Simulation summary

| compound | symmetry | case | theory | result |
|---|---|---|---|---|
| monoclinic Nb$_{8}$Co$_{4}$SnSb$_{3}$ | Cm | - | PET-OMat-S (machine-learned potential) | shear modulus (Hill average) 52.07 GPa; Young's modulus (Hill average) 139.8 GPa; Poisson's ratio (Hill average) 0.343; longitudinal speed of sound in a polycrystal 5.044 km/s; transverse speed of sound in a polycrystal 2.467 km/s; elastic Debye temperature 316.3 K |
| Ga6AlN3P4 | R3m | - | PET-OMat-S (machine-learned potential) | shear modulus (Hill average) 55.45 GPa; Young's modulus (Hill average) 138.8 GPa; elastic constant C11 163.1 GPa; elastic constant C12 51.40 GPa; elastic constant C13 47.94 GPa; elastic constant C33 222.3 GPa |
| FeCo5Ge3 | P63/mcm | - | PET-OMat-S (machine-learned potential) | shear modulus (Hill average) 47.93 GPa; Young's modulus (Hill average) 131.9 GPa; elastic constant C11 287.6 GPa; elastic constant C12 174.4 GPa; elastic constant C13 100.8 GPa; elastic constant C33 274.9 GPa |
| tetragonal ordered FeIn$_{0.2}$Al$_{0.8}$ | P4/mmm | - | SevenNet-l3i5 (machine-learned potential) | shear modulus (Hill average) 80.73 GPa; Young's modulus (Hill average) 211.2 GPa; elastic constant C11 257.6 GPa; elastic constant C12 136.8 GPa; elastic constant C13 152.9 GPa; elastic constant C33 251.1 GPa |
| tetragonal YIr$_{2}$Ge$_{2}$ | P4/nmm | - | PET-OMat-S (machine-learned potential) | shear modulus (Hill average) 46.24 GPa; Young's modulus (Hill average) 126.5 GPa; elastic constant C11 210.5 GPa; elastic constant C12 128.9 GPa; elastic constant C13 130.6 GPa; elastic constant C33 235.6 GPa |
| hexagonal Cs$_{2}$WO$_{3}$ | P$\bar{6}$2c | - | PBEsol | shear modulus (Hill average) 6.81 GPa; Young's modulus (Hill average) 18.47 GPa; Poisson's ratio (Hill average) 0.356; longitudinal speed of sound in a polycrystal 2.484 km/s; transverse speed of sound in a polycrystal 1.175 km/s |
| KSbF6 | R-3 | on the lattice of KUF6 | PBEsol | shear modulus (Hill average) 2.22 GPa; Young's modulus (Hill average) 6.05 GPa; elastic constant C11 14.51 GPa; elastic constant C12 9.70 GPa; elastic constant C13 4.39 GPa |
| orthorhombic Hf$_{2}$NbSb | Ama2 | - | PET-OMAD-S (machine-learned potential) | shear modulus (Hill average) 52.02 GPa; Young's modulus (Hill average) 137.1 GPa; Poisson's ratio (Hill average) 0.318; longitudinal speed of sound in a polycrystal 4.031 km/s; transverse speed of sound in a polycrystal 2.083 km/s; elastic Debye temperature 256.7 K |
| trigonal AuNiF$_{6}$ | P3 | - | PET-OMat-S (machine-learned potential) | shear modulus (Hill average) 17.14 GPa; Young's modulus (Hill average) 41.08 GPa; highest zone-centre vibration of the computed cell 533.4 cm⁻¹; energy relative to the R-3 order 21.15 meV/atom; Poisson's ratio (Hill average) 0.198; longitudinal speed of sound in a polycrystal 2.868 km/s |
| RbKLi2Cd2Te4 | C222 | - | r²SCAN | shear modulus (Hill average) 9.11 GPa; Young's modulus (Hill average) 23.74 GPa; Poisson's ratio (Hill average) 0.303; longitudinal speed of sound in a polycrystal 2.674 km/s; transverse speed of sound in a polycrystal 1.421 km/s |
| monoclinic HgZn$_{3}$SSe$_{3}$ | Cm | - | Stillinger-Weber (force field) | shear modulus (Hill average) 28.01 GPa; Young's modulus (Hill average) 74.02 GPa; Poisson's ratio (Hill average) 0.321; longitudinal speed of sound in a polycrystal 4.238 km/s; transverse speed of sound in a polycrystal 2.174 km/s; elastic Debye temperature 253.8 K |
| monoclinic HfTaNb$_{2}$W$_{4}$ | C2/m | - | PET-OMat-S (machine-learned potential) | shear modulus (Hill average) 54.81 GPa; Young's modulus (Hill average) 151.4 GPa; Poisson's ratio (Hill average) 0.381; longitudinal speed of sound in a polycrystal 4.326 km/s; transverse speed of sound in a polycrystal 1.894 km/s; elastic Debye temperature 245.7 K |